Calculated properties

## MgPt5 (space group Cmmm), +1.5% axial strain in the [100] direction
DFT-LDA results
computed E_gap: 0.00 eV

## ordered NaBr0.75I0.25 (space group Pm-3m)
PET-OMAD-S (machine-learned potential) results
polycrystalline longitudinal elastic wave velocity vl: 3.188 km s⁻¹
transverse elastic wave velocity in the polycrystal: 1.814 km s⁻¹
Debye temperature from elastic constants: 197.8 K